formula	symmetry	method	result	experiment
TaRb3S4	No. 217	HSEsol	formation energy from the elements -1.34 eV/atom	-
KAg3MnC6N6	No. 149	r2SCAN meta-GGA	maximum spin polarization of the current over all directions 0.0 %; largest altermagnetic band splitting 0.00 eV; mean altermagnetic spin-splitting energy ⟨ΔE⟩ 0.000 eV	-
Pa2SrO6	No. 71	r2SCAN meta-GGA	ρ 8.78 g/cm3; formation energy with respect to competing phases 11 meV atom⁻¹; cohesive energy 7.34 eV/atom	-
MgCuYS3	No. 63	r2SCAN+rVV10	formation energy from the elements -1.60 eV/atom	-
Ti2BiKO6	No. 51	r2SCAN meta-GGA	total magnetic moment per atom 0.00 μB per atom	-
AlPO4·6H2O	P63mc	r2SCAN+rVV10	ρ 1.70 g/cm3; formation energy with respect to competing phases 27 meV atom⁻¹; cohesive energy 4.17 eV/atom	-
CdMn4Li2P4	No. 25	r2SCAN meta-GGA	total magnetic moment per atom 0.00 μB per atom	-
HBO2	No. 19	DFT (PBE)	ρ 2.47 g/cm3; formation energy with respect to competing phases 59 meV atom⁻¹; cohesive energy 5.54 eV/atom	HBO2 (cubic, P-43n): density 2.487 g/cm³ (single crystal)
P4O9	Cc	r2SCAN+D4	formation energy from the elements -2.02 eV/atom	-
2H-WSeS	P63mc	r2SCAN+rVV10	total magnetic moment per atom 0.00 μB per atom	-
VFeCoO5	No. 12	r2SCAN+U	theoretical lowest direct bandgap 2.04 eV	-
Mn3LiSe4	No. 121	r2SCAN meta-GGA	cell volume per atom 24.2 Å³/atom	-